Calculated properties

At the MS-PBEl level, SnPb5S5Se in Pm (+2% strain applied along the [100] axis) shows a theoretical direct band gap of 0.321 eV.
At the WC level, BaHfP2 in R-3m (remark: doubtful: it includes the strain energy of another functional's geometry) shows a heat of formation of -1.16 eV per atom.
According to LAK, antiperovskite SnBa3O (+3% strain applied along the [001] axis) has a strain energy of 4.480 meV atom⁻¹ and an applied uniaxial stress (σ > 0 for tension) of 1.576 GPa.
According to DFT-r2SCAN, In2ScYN4 in R3m (under biaxial strain of +3% in the (0001) plane) has a hole effective mass (harmonic mean over directions) of 0.675 m_e, a strain energy of 27.43 meV atom⁻¹ and an average of the two in-plane principal stresses (tension taken as positive) of 11.14 GPa.
According to MS0, FeV2S6 in C2/m (remark: doubtful) has a N(E) within ~0.2 eV of EF of 0.278 states/eV per atom.
At the DFT-PBEsol level, NiW5 in Cmmm shows a Debye characteristic temperature from elastic data of 326.4 K.
At the DFT-r2SCAN level, AgCuMgI4 in Ama2 shows a hole effective mass (harmonic mean over directions) of 1.041 m_e and a ΔE vs. I-4 order of 7.660 meV atom⁻¹.
According to DFT-PBEsol, Co5Ir2Pt3 in P3m1 (under biaxial strain of +1.5% in the (0001) plane) (remark: doubtful) has a strain energy of 8.693 meV atom⁻¹.